First-principles data

- Ti4PtGa (I422): DFT (PBEsol) V/N 16 Å³/atom